Simulation summary

formula & space group & system & theory & lowest optical phonon at the zone centre (negative if imaginary) [cm⁻¹] \\
\hline
1T-PtS2 & #164 & strained +1.12% in shear between [1-100] and [0001] & r2SCAN+D3(BJ) & 306.2 \\